Computed values

MgKP [P4/nmm] / r2SCAN meta-GGA / static permittivity behind the polarons 10.2
AlThH2 [Cmcm] / r2SCAN+rVV10 / formation energy -0.48 eV per atom
Mo3Zn2O8 [P63mc] / r2SCAN with independent particles and HSE06's gap, at 589 nm / birefringence at 589 nm, if that lies below the direct gap 0.635 / refractive index at 589 nm, if that lies below the direct gap 2.77
Zn5Li7Ge3 [P3m1] / r2SCAN meta-GGA / volume 14.3 Å³ per atom